Computed values

crystal  symmetry  case  theory  remark  result
a-SiC:H with 42 at.% H (modeled as Si40C44H60)  -  reaction Si-CH3 + H2 → Si-H + CH4 of one molecule with one Si-CH3 bond, at one 1.86 Å bond picked as typical, with the attacked Si bonded to 4 C, and the leaving C to 3 H and 1 Si at angles of 107°, 113° and 114° to the bond, in the product  r2SCAN+rVV10  the glass is a bond-switching model  Si–H distance (attacked atom to the molecule's attacking atom) 1.49 Å
the gas-phase ion-pair formation e⁻ + AlCl2(OtBu) → AlCl2⁻ + OtBu⁺ (rearranged) + e⁻  -  -  r2SCAN-D4//ωB97X-D3(BJ)  not checked against measurements  thermodynamic threshold energy at 0 K 8.51 eV
surface decomposition of SiH3F* to SiH3* + F* on the Si termination of TaSi2(10-12)  -  -  rev-vdW-DF2  this method missed its lab check  activation energy from the adsorbed reactant 0.49 eV; transition-state energy referenced to the vapor-phase reactant -0.49 eV
amorphous In-Ga-Zn oxide (In:Ga:Zn = 1:3:6)  -  O atom (of those within 4 Å) whose 1s level changes most at interstitial H (charge -1)  LAK ΔSCF on r2SCAN geometries  not checked against measurements; a learned potential made the glass; without the cell's charged background, about 0.2 eV higher per unit of positive charge; some sites include a lasting rearrangement of the glass; most sites probably have a lower form  O 1s ⟨ΔEb⟩ over 16 sites (zero at the mean O binding energy of the film without defects) -0.19 eV; O 1s core-level binding energy shift relative to the O average in the defect-free film (minimum over 16 sites) -0.90 eV; maximum ΔEB(O 1s) over 16 sites, referenced to the mean for O in the defect-free film 0.79 eV; O 1s core-level shift (CLS) from the mean O 1s binding energy of the defect-free film, averaged over the 3 sites with 2 Ga and 1 Zn nearest neighbours 0.07 eV; O 1s core-level shift (CLS) from the mean O 1s binding energy of the defect-free film, averaged over the 5 sites with 1 Ga and 2 Zn nearest neighbours -0.46 eV; O 1s core-level shift (CLS) from the mean O 1s binding energy of the defect-free film, averaged over the 3 sites with 1 Ga and 3 Zn nearest neighbours 0.15 eV
InGaZnO4 in a low-density amorphous state at 5.53 g/cm³  -  O atom (bonded to 2 In and 2 Ga; 3.89 Å from the defect) at an O vacancy holding one H (charge +1; as H on metal; the missing O was bonded to 2 In, 1 Ga and 1 Zn; nearest metals Ga at 1.7 Å, Zn at 2.0 Å, In at 2.6 Å, In at 2.9 Å and Ga at 3.2 Å)  LAK on r2SCAN geometries  such values missed their lab check; a learned potential made the glass  ¹⁷O QCC (C_Q) -2.43 MHz
gas-phase reaction Ru(Me-amd)2(CO)2 + H2 → RuH(Me-amd)(CO)2 + HMe-amd  -  Me-amd: N,N'-dimethylacetamidinato  CCSD(T)//PBE0-D3(BJ)  not checked against measurements; oxidative addition wasn't searched  enthalpy of activation, ΔH‡, at T = 298 K for a single step, with separated reactants as the zero of enthalpy 100.9 kJ/mol
monoclinic zirconia  -  Re on the Zr site, net magnetization 2 μB (q = +1), 3 μB (q = 0)  HSE06  a lower electronic state was found; the host also self-traps holes; such values missed their lab check  emission FWHM at 0 K for hole capture in charge state 0 0.45 eV
aniline adsorbed on Si(110), with one H on each top Si atom  -  intact molecule, surface coverage 0.80 nm^-2  r2SCAN+rVV10  -  nearest nonbonded approach of adsorbate C to surface H 2.69 Å
zirconium  P63/mmc  In on Zr's site at the I2 stacking fault on (0001)  r²SCAN  not checked against measurements  E_seg at the site nearest the fault plane, negative for binding -0.279 eV
surface reaction Al(N(CH3)2)2(acac)(ads) → Al(N(CH3)2)(acac)(ads) + N(CH3)2(ads) on Al/Rh-terminated RhAl(110)  -  acac: acetylacetonate  rev-vdW-DF2  -  breaking Al-N bond distance at the TS 2.65 Å; ν_imag of the transition state (magnitude, slab frozen) 77 cm-1; net Bader charge of the adsorbate at the transition state -0.27 e; ZPE correction to Ea,fwd 0.01 eV
SF4 adsorbed on bare NiSi(010), in the setting Pnma, whose b is the shortest axis  -  coverage 0.89 per nm², reacted: split into SF2 (on Ni) and 2 × F (on Si), 2 S-F bonds opened  r2SCAN+rVV10  not checked against measurements; the thin slab distorts; the surface is metastable, as it has a lower form; other products may be lower  adsorption energy with surface reaction, referenced to the gas-phase molecule (exothermic negative) -5.68 eV
amorphous SiO2 with 1.4 free OH groups per nm²  -  one impact of a neutral 5 eV H atom, incident along the normal, on a line that passes 0.34 Å from O 0.6 Å below the top and 1.46 Å from Si 1.2 Å below the top, slab at 0 K  r2SCAN molecular dynamics  not checked against measurements; one trajectory, not a mean; a learned potential made the glass  number of substrate bonds left broken 0.00
Rh  Fm-3m  Pt on Rh's site at the top of the slip by 1/6[11-2] on (111)  r²SCAN  -  Bader charge on Pt at the site closest to the fault plane -0.33 e; dNN(Pt), site closest to fault plane 2.663 Å; Bader charge of Pt far from the fault -0.32 e; distance between Pt and its closest neighboring atom, far from the fault 2.706 Å; relaxation volume far from the fault 1.5 Å³
reaction Ir(EtCp)* → Ir(cyclo[C(CHCH3)CHCHCHCH])* + H* on Al/Ir-terminated IrAl(110)  -  -  r2SCAN+rVV10//rev-vdW-DF2  this method puts whole depositions too far uphill  ΔEr (each adsorbed species calculated separately) -0.30 eV
N_O defect in a-In-Ga-Zn-O with a cation ratio of In:Ga:Zn = 2:1:1  -  at an O position whose bonds measured 1.86 and 1.90 Å to Ga and 2.05 Å to In before the defect was introduced  DD-PBE0  a learned potential made the glass; not checked against measurements, and a related check on crystals missed; a single hole may be bound too weakly; one site in one model  Ec − ε(+/0) 1.54 eV; Ec − ε(0/−) 0.59 eV; ε(+/0) − Ev 1.79 eV; ε(0/−) − Ev 2.74 eV
one Sn atom on a free-standing pristine MoS2 monolayer with the trigonal prismatic 1H structure  -  -  RPBE on r2SCAN+rVV10 geometries  not checked against measurements; assumes that the spin changes freely  cross-layer diffusion barrier starting at the landing site 6.56 eV
gas-phase reaction Pb(OEt)4 → Pb(OH)(OEt)3 + C2H4  -  -  CCSD(T)//PBE0-D3(BJ)  not checked against measurements  298 K reaction enthalpy 56.4 kJ/mol
fragmentation of surface-bound Sc(cyclo[CCHCHCHCH]) into Sc and cyclo[CCHCHCHCH] adsorbates on the (111) face of Al3Sc (Al/Sc-terminated)  -  -  harmonic transition-state theory on optB88-vdW//rev-vdW-DF2  the same calculation in rev-vdW-DF2 missed its lab check on barriers; the saddle has no imaginary mode on a rigid slab; the program warned about an electronic state; a much lower path may exist; DFT didn't follow the whole path  log10 k_fwd (s⁻¹) at 200 °C -5.8; log10 k_fwd (s⁻¹) at 300 °C -2.5; log10 k_fwd (s⁻¹) at 400 °C -0.2; log₁₀(k_−1/s⁻¹), reverse step, per site with θ = 1 for each reacting adsorbate, T = 300 °C 8.0
clean W(100) surface  -  one impact of a neutral 8 eV He atom, θ = 0° from the surface normal, impact parameter b = 0.55 Å (W, top layer) and 1.49 Å (W, depth 1.5 Å), T_slab = 0 K, depth = 0 at the topmost host atom, negative above  r2SCAN molecular dynamics  one trajectory, not a mean  ΔE_pot at 0.7 fs 0.03 eV; ΔE_pot at 4 fs 0.10 eV; ΔE_pot at 7.3 fs 0.27 eV; ΔE_pot at 10.7 fs 1.28 eV; ΔE_pot at 14.4 fs 6.85 eV; ΔE_pot at 16.5 fs 3.00 eV
reaction NiCp(NO)* → Ni(cyclo[CCHCHCHCH])(NO)* + H* on Si-terminated NiSi2(111)  -  -  RPBE//rev-vdW-DF2  this method puts whole depositions too far uphill  ΔEr (each adsorbed species calculated separately) -0.13 eV
SiH3Cl adsorbate on the silicon-terminated (112) face of tetragonal-phase MoSi2  -  -  rev-vdW-DF2  -  ΔE_ZPE upon adsorption 0.02 eV; net charge of the adsorbed species by Bader analysis -0.02 e; ΔWF on adsorption, 1.24 nm² per adsorbate -0.19 eV; highest harmonic vibrational frequency of the adsorbate 2195 cm-1
transition state for the gas-phase ligand-exchange reaction WOF4 + SiH2Cl2 → WOClF3 + SiH2ClF  -  S = 0 pathway  ωB97X-D3(BJ)  -  unsigned imaginary frequency νi 162 cm-1; q_Hirshfeld (first reactant fragment) -0.05 e
CoSi2  Fm-3m  fluorite-type structure, in biaxial tension in (100), equal strains in the plane, free along its normal  r²SCAN  past the first instability in r2SCAN  perpendicular strain ε⊥ at an in-plane biaxial strain of 26% -12.0 %; perpendicular strain ε⊥ at an in-plane biaxial strain of 28% -12.5 %; perpendicular strain ε⊥ at an in-plane biaxial strain of 30% -12.9 %
hydroxyl-covered (0001) face of alpha-Al2O3 bearing 15.3 bridged OH groups per square nanometre  -  Si atom (bonded to 3 Cl and Si, and to O of the surface) of intact adsorbed Si2Cl6, adsorbate coverage of 0.73 per nm²  r2SCAN ΔSCF on r2SCAN+rVV10 geometries  its lab check passed, but had no case like this; partly dissociated, with a bond stretched by over 18%; a bond of the surface opens  EB(Si 2p3/2) (adsorbate-free surface E_vac = 0, calibrated to one experimental line) 106.23 eV
aqueous oxidation of the Si-Si bond of SiH2(OH)-SiH2BH3⁻ (a cluster model of boron-doped silicon) by peracetic acid  -  reactants plus 3 explicit H2O, etchant conc. 1 M, multistep oxidative route  LC-ωPBE-D3(BJ)/SMD//B3LYP-D4  this method missed its lab check  G(reactant complex) − G(separated reactants) at 25 °C 20.7 kJ/mol; G_rel of the 1st TS (forming Si–O bond, 25 °C, zero at separated reactants) 100.4 kJ/mol; ΔG of the adduct intermediate with respect to the separate reactants at 25 °C 45.3 kJ/mol; Gibbs energy of the second transition state relative to the separated reactants (2 Si-O bonds form, Si-Si breaks and O-O breaks, 25 °C) 112.4 kJ/mol; ΔG of the product complex vs. separated reactants (25 °C) -507.3 kJ/mol
layered hexagonal AlN doped with 8.33 cat% Lu, held flat  -  εxx = εyy = -2% referred to the wurtzite phase's (0001) plane, one SQS realization, Al44Lu4N48  r2SCAN+rVV10  -  V per cation 19.08 Å³; ratio of the c to the a lattice parameter 1.488; half the trace of the in-plane stress tensor (tensile positive) -47.2 GPa
O dangling bond (backed by one Si) near the interface of SiO2 on Si0.5Ge0.5(001) strained to Si  -  at a depth of 5.5 Å in amorphous SiO2 from interface 1  HSE06  one site in one model; shallow levels aren't counted; a metastable neutral radical may be missing  charge state stable throughout the band gap of Si0.5Ge0.5 -1 e
CCC adsorbed at the Ru/Si-terminated (110) face of CsCl-type RuSi  -  -  rev-vdW-DF2  -  net charge of the adsorbed species by Bader analysis -1.88 e; ΔWF on adsorption, 0.97 nm² per adsorbate 0.05 eV; highest harmonic vibrational frequency of the adsorbate 1463 cm-1
transition state for diffusion of O into the Si-terminated C54-TiSi2(111) surface  -  axes a < b < c, 1.5 O atoms/nm², between its most stable site up to 2.15 Å deep and that 2.15 to 4.3 Å deep  rev-vdW-DF2  the clean surface is partly reconstructed  frozen-host vibration frequency of the oxygen atom for the softer of its two modes transverse to the path 317 cm-1; O vibrational frequency (higher of two transverse modes, frozen lattice) 534 cm-1
gaseous AgBr  -  name: silver monobromide  ωB97M-V//ωB97X-D3(BJ)  -  contribution of bromine 4p atomic orbitals to the molecular orbital that loses an electron on vertical ionization 96 %; rms radius of the hole orbital for vertical ionization 1.4 Å
cubic cadmium sulfide  F-43m  Sn on the S site, best-case growth conditions for incorporation, μ_Sn = 0 eV and μ_S = -1.61 eV with the elemental standard states as zero  r2SCAN with HSE06 band edges  an unsure finite-size correction; not checked against measurements  formation energy at the VBM for charge state +4 -1.29 eV; formation energy at the VBM for charge state +3 -0.44 eV
clean Ru(0001) surface  -  reaction Hf(NMe2)4 → C8H23HfN4* + H* (by C-H scission; Hf(NMe2)4 = tetrakis(dimethylamido)hafnium) at a full inhibitor layer of aniline (bound by aniline → C6H6N* + ½ H2; 1.9 per nm²), less one molecule per cell,, 1.57 nm² supercell, gas pressure 10 Pa  transition-state theory on rev-vdW-DF2//r2SCAN+rVV10  not checked against measurements; with estimated vibrations  log10 of the net rate per site in s⁻¹ at 150 °C, for this reaction in the absence of competing ones 4.1; log10 of the net rate per site in s⁻¹ at 250 °C, for this reaction in the absence of competing ones 4.1; log10 of the net rate per site in s⁻¹ at 350 °C, for this reaction in the absence of competing ones 4.0